Calculated properties

* α-quartz SiO2(0001) with 9.7 geminal silanols per nm², then modified (added HF: 0.7 per nm²), recoil ejection of SiF(OH) from the surface, kick along the outward normal to the group SiF(OH) as a whole, which has 2 Si-O bonds to the surface and whose Si lies 3.17 Å below the highest atom, 1.44 nm² cell at 0 K, one trajectory after a recoil of 18.82 eV: r²SCAN molecular dynamics (remark: may be off, as the trajectory didn't conserve energy well) angle of departure from the surface normal as the recoiling SiFO(OH) comes clear 35 degrees, E∥ of SiFO(OH) as it clears the surface 0.40 eV, KE_rot + KE_vib of SiFO(OH) as it clears the surface 1.02 eV, slab KE as the SiFO(OH) fragment clears the surface 5.28 eV, max. displacement in the slab as the SiFO(OH) group gets clear 1.70 Å